Q: What does DFT (r2SCAN) give for Co16Si7Ta6 G phase?
A: The shear elastic modulus is 141 GPa and the E-modulus is 356 GPa.

Q: What does DFT-PBEsol give for C2In2NbTi3 (P3m1, #156)?
A: The shear elastic modulus is 105 GPa and the E-modulus is 256 GPa.